First-principles data

- the reaction Rh(CH2CHCH2)3(g) + 3/4 CH3OH(g) → Rh(s) + 3 CH3CHCH2(g) + 3/4 CO(g): rev-vdW-DF2 (remark: this method missed its lab check, putting depositions too far uphill) ΔE_rxn (electronic) -0.76 eV, reaction free energy ΔG(T = 200 °C, pi = 1 bar for each gas) -2.62 eV, reaction free energy ΔG(T = 300 °C, pi = 1 bar for each gas) -2.99 eV, reaction free energy ΔG(T = 400 °C, pi = 1 bar for each gas) -3.34 eV
- reaction Mo(N(CH3)2)4(g) + 0.3429 CH3CH2I(g) + 4/5 H2(g) → Mo(s) + 24/7 HN(CH3)2(g) + 0.3429 CH2CHI(g) + 2/7 C2H6(g) + 4/7 HCN(g): RPBE//rev-vdW-DF2 (remark: this method missed its lab check, putting depositions too far uphill) ΔE_rxn (electronic) -0.81 eV, reaction free energy ΔG(T = 200 °C, pi = 1 bar for each gas) -2.68 eV, reaction free energy ΔG(T = 300 °C, pi = 1 bar for each gas) -3.08 eV, reaction free energy ΔG(T = 400 °C, pi = 1 bar for each gas) -3.47 eV
- the reaction RuCl2(CO)3(g) + H2(g) → Ru(s) + 3 CO(g) + 2 HCl(g): rev-vdW-DF2 (remark: this method missed its lab check, putting depositions too far uphill) ΔE_rxn (electronic) 2.23 eV, reaction free energy ΔG(T = 200 °C, pi = 1 bar for each gas) 0.07 eV, reaction free energy ΔG(T = 300 °C, pi = 1 bar for each gas) -0.35 eV, reaction free energy ΔG(T = 400 °C, pi = 1 bar for each gas) -0.75 eV
- reaction IrF6(g) + (CH3)2NNH2(g) → Ir(s) + 2 HCN(g) + 6 HF(g): rev-vdW-DF2 (remark: this method missed its lab check, putting depositions too far uphill) ΔE_rxn (electronic) -2.96 eV, reaction free energy ΔG(T = 200 °C, pi = 1 bar for each gas) -7.56 eV, reaction free energy ΔG(T = 300 °C, pi = 1 bar for each gas) -8.44 eV, reaction free energy ΔG(T = 400 °C, pi = 1 bar for each gas) -9.32 eV